Calculations on MgPb2S2Se [Immm] (-3.6% (001) biaxial strain) with DFT-PBE yield a lattice parameter along the a axis of 3.924 Å, a cell length b of 5.677 Å, a lattice parameter c of 12.84 Å, a mass density of 6.755 g/cm³, a nearest-neighbor distance averaged over all atoms of 2.759 Å and a distance from magnesium to the closest atom in its first coordination shell of 2.656 Å.
Calculations on Cu4TiS4 [I-42m] (-4.5% (001) biaxial strain) with DFT (LDA) yield a mean atomic volume of 15.7 Å^3/atom.
With MACE-MPA-0+D3(BJ) (machine-learned potential), we obtain for CaMgPI [R3m] (remark: without LO-TO splitting) a highest optical phonon frequency at Γ of 290 cm^-1.
With rigid-ion Morse (force field), we obtain for Ba2SrTi3O9 [P3m1] (+2% uniaxial strain along [1-100]) (remark: doubtful) an E(ε) − E(0) of 3.468 meV atom⁻¹ and a uniaxial stress σ (positive in tension) of 4.417 GPa.
With DFT-PBE, we obtain for GeWO5 [Pmma] (uniaxially strained by +1.5% along [100]) a first-shell Ge bond distance (max.) of 1.991 Å and a mean lateral strain ε_lat of -0.431 %.
Calculations on La2AlLuO6 [Pm] with r²SCANh yield a calculated VBM–CBM gap of 4.54 eV.
With DFT-PBE, we obtain for V6Co16GeSi6 [Fm-3m] a mean atomic volume of 11.4 Å^3/atom.
Calculations on a free-standing 2D crystal of Bi2Te3 (uniaxial Δa/a0 = +2%, with a the shortest lattice vector) with HSE06@PBE yield an E_vac − E_CBM of 4.30 eV.
Calculations on CrVO3 [R3c] with DFT-r2SCAN (remark: doubtful: two programs disagree under PBEsol) yield a net magnetic moment μ of 1.00 μB per atom.
Calculations on Y2ScAlO6 [P-6m2] with SevenNet-0 (machine-learned potential) yield an enthalpy of formation of -3.42 eV/atom.
With DFT-PBEsol, we obtain for wurtzite GaSb [P63mc] (at 4 GPa) a lattice parameter along the a axis of 4.210 Å, a lattice parameter c of 6.947 Å, a mass density of 5.963 g/cm³, a nearest-neighbor distance averaged over all atoms of 2.585 Å, a distance from antimony to the closest atom in its first coordination shell of 2.585 Å and a first-shell Sb bond distance (max.) of 2.595 Å. When GaSb (zincblende, F-43m) at ambient pressure is measured, the density is 5.62 g/cm³.
With WC, we obtain for Ba2ZrSnO6 [P4/mmm] (remark: doubtful: it includes the strain energy of another functional's geometry) an enthalpy of formation of -2.80 eV/atom.
Calculations on BiSbSe2Te [R3m] (+0.75% (0001) biaxial strain) with DFT (LDA) yield a mean atomic volume of 28.4 Å^3/atom.
With PET-OMat-S (machine-learned potential), we obtain for In4Al3P3As4 [R3m] a polycrystalline shear modulus in the Voigt-Reuss-Hill approximation of 32.74 GPa, an isotropic Young's modulus in the Voigt–Reuss–Hill (VRH) scheme of 83.17 GPa, an elastic stiffness coefficient c11 of 108.8 GPa, an elastic stiffness coefficient c12 of 37.80 GPa, an elastic stiffness coefficient c13 of 32.18 GPa and an elastic stiffness coefficient c33 of 120.8 GPa.
With PBE+D3(BJ), we obtain for Ga2Al2As3Bi [Pm] (uniaxially strained by +0.5% along [100]) a mean atomic volume of 25.1 Å^3/atom.
With DFT-PBEsol, we obtain for Rh5B4 [P6_3/mmc] (uniaxially strained by -1.5% along [11-20]) (remark: doubtful) an electronic DOS in a window of about ±0.4 eV centered on the Fermi energy of 0.326 states/eV per atom.
Calculations on SrCaAsCl [Pmmm] with AM05 (remark: doubtful: the gap is so narrow that the bands may be crossed or inverted) yield a calculated Eg (direct) of 0.061 eV.
Calculations on Ge2HfN4 [Pm] with PET-OMat-S (machine-learned potential) yield a mean atomic volume of 14.2 Å^3/atom.
Calculations on FeCoNi2B4 [Cm] with DFT (LDA) yield a net magnetic moment μ of 0.16 μB per atom.
With DFT-PBEsol, we obtain for Nb2AsP [Imm2] (-2.25% biaxial strain in the (001) plane, other dimensions held) a nearest-neighbor distance averaged over all atoms of 2.502 Å, a distance from phosphorus to the closest atom in its first coordination shell of 2.482 Å and a first-shell P bond distance (max.) of 2.502 Å.
Calculations on AlSb (+1% (111) biaxial strain) with GW (G₀W₀@PBE) yield a calculated Eg (direct) of 2.013 eV. Experiment gives AlSb (F-43m) a smallest direct gap of 2.22 eV (single crystal, 300 K, p-type, electroreflectance).
With MACE-MPA-0 (machine-learned potential), we obtain for ZrHfMoSi6 [P2] a polycrystalline shear modulus in the Voigt-Reuss-Hill approximation of 99.09 GPa, an isotropic Young's modulus in the Voigt–Reuss–Hill (VRH) scheme of 252.2 GPa, a ν_VRH of 0.273, a vL (polycrystal) of 7.020 km/s, an aggregate shear-wave velocity VS of 3.925 km/s and a Debye temperature from elastic constants of 523.7 K.
With DFT-r2SCAN, we obtain for Mg2Zn3O5 [R3m] (remark: doubtful: it includes the strain energy of another functional's geometry) an enthalpy of formation of -2.15 eV/atom.
With HSE06@PBE, we obtain for K2Au4CdS4 [Ibam] a calculated VBM–CBM gap of 2.87 eV. Experiment gives K2Au4CdS4 (orthorhombic) a band gap of 2.79 eV.